First-principles data

- Ta substituting for Al at the Σ11 (113)[1-10] symmetric tilt grain boundary in L12 Al3Sc, 0.9 solute atoms per nm²: DFT (r2SCAN) (remark: not checked against measurements) ΔE_seg, most stable site, referenced to the like site in bulk Al3Sc (negative for binding) -0.35 eV